Computed values

HSE06 on r²SCAN geometries predicts that an O atom (bonded to 2 In and 1 Ga; 1.81 Å from the defect) at an O vacancy (charge +2; the missing O was bonded to 1 In, 1 Ga and 1 Zn; nearest metals In at 1.9 Å, Zn at 2.0 Å, Ga at 2.5 Å, Ga at 3.1 Å and Ga at 3.3 Å) in amorphous InGaZnO4 generated with a cooling rate of 270 K/ps (remark: such values missed their lab check; a learned potential made the glass) has a ¹⁷O quadrupolar coupling constant C_Q of 6.07 MHz.